r²SCAN predicts that a suspended (111)-oriented film, 3.1 nm in thickness, of copper (Cu) in Fm-3m (slab of 15 atomic layers, ordered O adlayer (9 atoms/nm²) on the top surface, 300 K, transport along [10-1]) (remark: not checked against measurements; magnetic here, unlike the bulk, perhaps spuriously; functionals differ widely on its moments) has a ballistic-limit G/W of 33.7 G₀/nm, an area-normalized ballistic conductance of 0.844 ×10¹⁵ S/m², a ballistic conductance per area normalized to the bulk value of 0.718, an electrical conductivity normalized to the bulk value for the same constant relaxation time of 0.568, a percentage of ballistic conductance carried by majority-spin electrons of 51 % and a ballistic conductance normalized to the clean-film value in the same crystallographic direction of 0.724. HSE06 on r2SCAN geometries predicts that an O atom (neighbours In at 2.10 Å (which has 4 O), Zn at 2.13 Å (5 O), In at 2.27 Å (6 O), In at 2.29 Å (4 O); 3.31 Å from the defect) at an O vacancy with one H 3.5 Å away (charge 0; as H on metal; the missing O was bonded to 2 In, 1 Ga and 1 Zn; the metals nearest to the vacant site are Zn at 1.9 Å, In at 1.9 Å, Zn at 2.7 Å, In at 2.7 Å and In at 3.5 Å) in a-In–Ga–Zn–O with cation ratio In:Ga:Zn = 4:1:1 (remark: not checked against measurements; a learned potential made the glass; it may ionize in a larger cell; this form is never the stable one in HSE06) has a one-third of the trace of the ¹⁷O hyperfine tensor of -69.1 MHz, a smallest-magnitude principal component of the oxygen-17 hyperfine interaction of -59.0 MHz, a principal value of A(¹⁷O) with the second-largest magnitude of -59.2 MHz and a ¹⁷O HFC tensor principal value of greatest magnitude of -89.2 MHz.